Computed values

Calculations on an O atom (bonded to 3 In and 1 Ga; 3.26 Å from the defect) at an O vacancy holding one H (charge +1; as H on metal; the missing O was bonded to 2 In and 2 Zn; nearest metals In at 2.0 Å, Zn at 2.2 Å, In at 2.3 Å, Zn at 2.6 Å and In at 3.4 Å) in In-Ga-Zn oxide (amorphous, 4:2:3 metal atomic ratio) with LAK on r2SCAN geometries (remark: such values missed their lab check; a learned potential made the glass) yield a ¹⁷O quadrupolar coupling constant C_Q of 2.74 MHz.
Calculations on an O atom (bonded to 2 In and 2 Zn; to 3 In and 1 Zn without the defect; 2.83 Å from the defect) at an O vacancy (charge +2; the missing O was bonded to 2 In and 2 Zn; nearest metals In at 1.6 Å, Zn at 2.8 Å, In at 2.8 Å, Zn at 3.2 Å and Zn at 3.2 Å) in amorphous InZnO_x (In/Zn = 1/3) with DFT (r2SCAN) (remark: not checked against measurements; a learned potential made the glass; includes a lasting rearrangement of the glass; without the cell's charged background, about 0.2 eV higher per unit of positive charge; with the core hole its sign may differ) yield an initial-state O 1s core-level shift (CLS) from the mean O binding energy in the defect-free film of 0.13 eV and an initial-state chemical shift of the O 1s XPS binding energy from the same atom's defect-free value of 0.17 eV.
With DFT (r2SCAN), we obtain for rock salt GaN with Zn on 25% of the cation sites and Hf on 25% of the cation sites (stress-free, one quasi-random Ga24Zn12Hf12N48 cell) (remark: the same calculation in r2SCAN+rVV10 missed its lab check) an energy relative to the wurtzite phase of 409.9 meV per formula unit.
Calculations on an isolated neutral Zn–Pd atom pair (lowest-energy state found, with respect to the isolated atoms) with scalar-relativistic ωB97M-V (remark: not checked against measurements) yield an interaction potential at an internuclear distance of 2.2 Å of -0.795 eV.
With HSE06 on r2SCAN+rVV10 geometries, we obtain for SrO (halite structure) (stress-free, space group Fm-3m) (remark: not checked against measurements) a computed energy gap of 4.8 eV.
With B2GP-PLYP-D3(BJ)//ωB97X-D3(BJ), we obtain for the gas-phase dissociative electron attachment e⁻ + AlCl2(NEtMe) → AlCl2⁻ + NEtMe (remark: not checked against measurements) a thermochemical threshold Eth(0 K) of 1.74 eV.
With r2SCAN+rVV10, we obtain for a surface Ru atom (bonded to 9 Ru, and to Br of the adsorbate; 1.2 Å below the adsorbate-free surface's top heavy atom; one of 2 alike) beside intact adsorbed HfBr4 on Ru(0001), with a quarter layer of O in hcp hollows (2×2) (coverage 0.99 per nm²) (remark: partly dissociated, with a bond stretched by over 18%; a bond of the surface opens) a shortest Ru–Ru bond length of 2.56 angstrom, a length of the longest ruthenium–ruthenium bond of 2.74 angstrom and a r(Ru_surf–Br_ads) of 2.68 angstrom.
Calculations on CoH(ad) + H(ad) → Co(ad) + H₂(ad) on Co(0001) with r2SCAN+rVV10//rev-vdW-DF2 (remark: the same calculation in rev-vdW-DF2 missed its lab check; probably too high; only an estimate, as no saddle converged) yield a ΔE‡ from the separately adsorbed reactants of 0.83 eV.
Calculations on the gas-phase dissociative ionization e⁻ + InCl2(OPh) → InCl(OPh) + Cl⁺ + 2 e⁻ with r2SCAN-D4//ωB97X-D3(BJ) (remark: not checked against measurements) yield a thermochemical threshold Eth(0 K) of 16.57 eV.
Calculations on tetragonal WSi₂ (I4/mmm) (in the C11b form) with DFT (r2SCAN) yield a Bader charge of Si (on the site beside 5 Si and 5 W) of -0.03 e and a Bader charge of W (on the site beside 10 Si) of 0.06 e.
Calculations on an O atom (bonded to 1 In, 1 Ga and 1 Zn; 2.98 Å from the defect) at an O vacancy (charge +2; the missing O was bonded to 3 Ga; nearest metals Ga at 2.3 Å, Ga at 2.6 Å, Ga at 2.8 Å, Ga at 2.8 Å and Zn at 2.9 Å) in In-Ga-Zn oxide (amorphous, 1:3:2 metal atomic ratio) with HSE06 on r2SCAN geometries (remark: such values missed their lab check; a learned potential made the glass) yield a ¹⁷O quadrupolar coupling constant C_Q of 5.56 MHz.
Calculations on W replacing Si in 4H-SiC (Si(k) site, total magnetization 0 μ_B (q = +2) and 1 μ_B (q = +1)) with HISS + one-dimensional multiphonon theory with HSE06 coupling (remark: other routes probably dominate; such values missed their lab check badly, and real capture can be far faster) yield a direct multiphonon hole capture cross-section at 300 K, charge state +1 of 7.9e-22 cm².